DFT results

initially bare Ge(100), with buckled dimers (p(2×2)), then modified (added O: 0.8 per nm²), recoil ejection of O from the surface, kick along the outward normal to the O atom, which has 2 O-Ge bonds to the surface and is outermost, 1.28 nm² cell at 0 K by r2SCAN meta-GGA (remark: Bader's method divides the host's own bonds unreliably) => mean Bader charge of the Ge bonded to it (before the kick) 0.67 e